First-principles data

With r2SCAN+rVV10, we obtain for half-Heusler RuZrSb a theoretical density of 8.36 g/cm3, an energy above the convex hull of competing phases of 79 meV atom⁻¹, an E_coh of 5.81 eV per atom and a density of states at the Fermi level of 1.31 per eV per atom.
With r2SCAN+rVV10, we obtain for PtNiTe₂ (R3m, rhombohedral) a transport spin polarization (negative if minority spins dominate) of 0.0 %, an RMS Fermi velocity v_F,rms of 5.79 10⁵ m/s, a lowest plasma frequency ω_p along any direction of 3.53 eV, a ρλ of 12.6 10⁻¹⁶ Ω m², a ρ × λ (best axis) of 10.5 10⁻¹⁶ Ω m² and a ρ_0λ along the worst transport axis of 21.1 10⁻¹⁶ Ω m².
With HSE, we obtain for CoKClF₃ (P4bm, tetragonal) a computed band gap E_g of 2.2 eV.
With r2SCAN+rVV10, we obtain for NbCuO₂ (P-6m2, hexagonal) a theoretical density of 6.77 g/cm3, an energy above the convex hull of competing phases of 202 meV atom⁻¹ and an E_coh of 6.08 eV per atom.
Calculations on Cu₃Na₂KSb₂ (R-3m, rhombohedral) with r²SCAN yield a theoretical density of 4.50 g/cm3, an energy above the convex hull of competing phases of 41 meV atom⁻¹ and an E_coh of 2.78 eV per atom.
Calculations on AuMgAc₂O₆ (C2/m, monoclinic) with r²SCAN yield a theoretical density of 9.42 g/cm3 and an E_coh of 5.39 eV per atom.
With G0W0@r2SCAN, we obtain for K2NaBP2 (Immm) (start: r²SCAN) a minimum direct G0W0 band gap (r2SCAN starting point) of 2.86 eV and an energy of the minimum direct gap above E_g in r²SCAN-based G₀W₀ of 0.36 eV.
Calculations on NiScLu₂C₄ (Immm, orthorhombic) with GGA-PBEsol yield an electron-phonon resistivity at 300 K of 52 μΩ cm.
With r2SCAN+rVV10, we obtain for In₂ZnI₄ (P2₁, monoclinic) a V/N of 38 Å³/atom.
Calculations on CoFe₄MnSi₂ (Pmm2, orthorhombic) with r²SCAN yield a theoretical density of 7.35 g/cm3, an E_coh of 4.73 eV per atom and a density of states at the Fermi level of 0.632 per eV per atom.
With r2SCAN+rVV10, we obtain for GeSb (P-3m1, trigonal) a mean absorption cross section per unit volume of a small sphere in water at wavelengths from 700 to 1350 nm of 0.8 μm² per μm³ and a mean absorption cross section per unit volume of a small sphere in water at wavelengths from 400 to 700 nm of 3.3 μm² per μm³.
With GGA-PBEsol, we obtain for Pb₃Ag₃YCa₂ (P-6m2, hexagonal) a theoretical density of 8.32 g/cm3 and a density of states at the Fermi level of 0.41 per eV per atom.
Calculations on Rb2ZnO2 (Cmcm) (gap: HSE06, wavelength: 589, thickness: 500) with an independent-particle absorption spectrum (r2SCAN, shifted to HSE06's gap) yield a computed offset of the absorption edge above E_g of 0.04 eV, a real refractive index (589 nm) of 1.85 and a double refraction for 589 nm light of 0.182.
Calculations on thiogallate-type Al₂CdS₄ with GW (G0W0@r2SCAN) yield a computed band gap E_g of 4.6 eV. In experiments on it, the band gap is 4.2 eV (tetragonal, approximate).
With r2SCAN+rVV10, we obtain for Hg₂CaCl₆ (C2/m, monoclinic) a V/N of 27 Å³/atom.
Calculations on CuHS (P4/nmm, tetragonal) with r2SCAN+D4 yield a heat of formation of -0.1 eV per atom.